{"formula": "Sb5Se8", "sg": "F-43m", "xc": "MACE-MPA-0 (machine-learned potential)", "formation energy [eV per atom]": -0.23}